Calculated properties

| Crystal | Method | Result |
|---|---|---|
| phosphorus impurity occupying silicon site 1 in plane 4, surrounded by 4 Si, at an amorphous Co0.50Si0.50 contact on silicon (sample 2) | r2SCAN meta-GGA | volume expansion caused by the dopant -1.87 Å^3; residual energy after dopant removal 0.00024 eV; abs(ΔV) remaining after removal of the dopant 0.089 Å^3 |
| formation of H3Ge–AlH–OH from AlH and H3Ge–OH by insertion | HSE06 (Psi4) | E(separated reactants) − E(complex) 57.69 kJ/mol; insertion activation energy ΔE‡ -40.74 kJ/mol; overall reaction energy -262.85 kJ/mol |
| Sn for Si in plane 2 (site 2, with 2 Ti and 4 Si as neighbours) at a contact of amorphous Ti0.50Si0.50 on Si, sample 9 | r²SCAN (VASP, relaxed, spin orbit: False) | bulk-to-site segregation energy -0.00452 eV; electron barrier height shift 0.00742 eV; volume expansion caused by the dopant 9.13 Å^3 |
| elementary silicon diffusion step along the O–Si⁴⁺–O linkage in model A of the Si(111)–SiO2 boundary with +2.5% applied strain (around site 28, Si–O–Si = 148° and 127°) | PET-MAD (a learned potential) | formation energy with respect to the atom in crystalline silicon 2.41 eV; migration energy 2.86 eV |
| Σ17(410) Mo GB with O_i at site 1 | LDA (CP2K, unrelaxed, basis: double-ζ polarised) | specific resistance 0.8521 fΩ m² |
| sample 3 of Si0.5Ge0.5 contacted by amorphous Ti0.50(Si,Ge)0.50 with the Si atom at site 1 of plane 3 (adjacent to 2 Ge and 2 Si) replaced by Ga | a tunnelling model on HSE06 + spin-orbit coupling | log10(contact resistivity in ohm-cm²) -9.07 |
| oxygen adsorbed on a single atomic layer of rhenium over palladium on gold (111) subjected to +2% strain | r²SCAN (VASP, free layers: 2, k points: 12, layers: 4) | energy of adsorption of oxygen at 1/4 ML surface coverage -4.58 eV; differential adsorption energy of oxygen on going from 1/4 to 1/2 monolayer -3.06 eV; energy of adsorption of additional oxygen from 1/2 up to 1 monolayer coverage -3.05 eV; perpendicular O vibrational frequency at 1/4 ML 377 cm-1 |
| a (20-21) grain boundary in Ru with B in hole 1 | PET-MAD (a learned potential) | GB segregation energy E_seg per defect -1.45 eV; GB energy -0.143 J m⁻²; excess volume ΔV/A 0.270 Å |
| oxygen on W(110) | the mean of r²SCAN and BEEF-vdW | energy of adsorption of oxygen at 1/4 ML surface coverage -4.15 eV; differential adsorption energy of oxygen on going from 1/4 to 1/2 monolayer -4.08 eV; energy of adsorption of additional oxygen from 1/2 up to 1 monolayer coverage -3.57 eV; perpendicular O vibrational frequency at 1/4 ML 506 cm-1; energy to exchange the top two layers with adsorbed oxygen 0.00 eV atom⁻¹ |
| B_Si point defect with 1 Ti, 3 Ge and 1 Si neighbours in amorphous Ti0.50(Si,Ge)0.50 at its contact with the Si0.5Ge0.5 substrate (site 1 of sample 18) | HSE06 + spin-orbit coupling | bulk-to-site segregation energy -0.0707 eV; electron barrier height shift 0.119 eV |
| (11-23) ruthenium grain boundary with sulfur in interstice 2 and the host atom removed from the spacious site | LDA (VASP, on a learned potential's structure) | GB segregation energy E_seg per defect -2.91 eV; GB energy 0.471 J m⁻² |
| Si hopping along C(for Si³⁺)-O-Si⁴⁺ at a Si(001)/SiO2 interface, model B (across 1: Si-O-Si 123°) at -2.0% strain | HSE06 (CP2K, on relaxed structures, test path: True) | final-state energy relative to the initial state of the hop 1.90 eV; migration energy 2.97 eV |
| a (10-15) grain boundary in Ru with O in hole 1 and C in hole 3 and C for its tight atom | PET-MAD (a learned potential) | GB segregation energy E_seg per defect -1.25 eV; GB energy -0.119 J m⁻²; excess volume ΔV/A 0.792 Å |
| Σ13(320) Rh grain boundary with N substituted at the tight site | PET-MAD (a learned potential) | GB segregation energy E_seg per defect 0.407 eV; GB energy 1.67 J m⁻²; excess volume ΔV/A 0.702 Å |
| amorphous Ti0.50Si0.50 contact on Si (sample 1) with P at void site 2 of the film, next to 1 Ti and 4 Si atoms | PET-MAD (a learned potential, unrelaxed) | bulk-to-site segregation energy 2.31 eV |
| oxygen on a monolayer of Mg on Au on Mg(0001) at -3% strain | PET-MAD (a learned potential) | energy of adsorption of oxygen at 1/4 ML surface coverage -5.40 eV; differential adsorption energy of oxygen on going from 1/4 to 1/2 monolayer -5.59 eV; energy of adsorption of additional oxygen from 1/2 up to 1 monolayer coverage -5.23 eV; perpendicular O vibrational frequency at 1/4 ML 303 cm-1 |
| O/Co(1 ML)/Re(0001) (ε = -4.8%) | the mean of r²SCAN and BEEF-vdW | energy of adsorption of oxygen at 1/4 ML surface coverage -2.89 eV; differential adsorption energy of oxygen on going from 1/4 to 1/2 monolayer -2.16 eV; energy of adsorption of additional oxygen from 1/2 up to 1 monolayer coverage -1.35 eV; work function change at 1/4 ML 0.75 eV; energy to exchange the top two layers with adsorbed oxygen -0.051 eV atom⁻¹ |
| As_Si at the a-Ti0.62Si0.38/Si contact (sample 2, plane 2, site 4, neighbours: 1 Ti, 4 Si) | PET-MAD (a learned potential, unrelaxed) | bulk-to-site segregation energy 0.123 eV |
| Σ5(310) grain boundary in Cu with a vacancy at the tight site | PET-MAD (a learned potential) | GB segregation energy E_seg per defect -0.526 eV; GB energy 1.47 J m⁻²; excess volume ΔV/A 0.471 Å |
| a Σ3(112) grain boundary in Mo with S for its roomy atom | PET-MAD (a learned potential) | GB segregation energy E_seg per defect -1.03 eV; excess volume ΔV/A 0.910 Å |
| a Σ5(210) grain boundary in Cu with S in hole 1, in a 2-fold cell | LDA (Quantum ESPRESSO, on a learned potential's structure) | GB segregation energy E_seg per defect -0.934 eV |
| O/Mo(110) | r²SCAN (VASP) | energy of adsorption of oxygen at 1/4 ML surface coverage -4.31 eV; differential adsorption energy of oxygen on going from 1/4 to 1/2 monolayer -4.13 eV; energy of adsorption of additional oxygen from 1/2 up to 1 monolayer coverage -3.51 eV; perpendicular O vibrational frequency at 1/4 ML 491 cm-1 |
| +8%-strained aluminum (111) surface with adsorbed O atoms | PET-MAD (a learned potential) | energy of adsorption of oxygen at 1/4 ML surface coverage -5.36 eV; differential adsorption energy of oxygen on going from 1/4 to 1/2 monolayer -5.81 eV; energy of adsorption of additional oxygen from 1/2 up to 1 monolayer coverage -6.43 eV; perpendicular O vibrational frequency at 1/4 ML 349 cm-1 |
| S-decorated Σ3(111) GB in Ir (interstitial position 1) | PET-MAD (a learned potential) | GB segregation energy E_seg per defect -0.599 eV; GB energy -1.43 J m⁻²; excess volume ΔV/A 1.65 Å |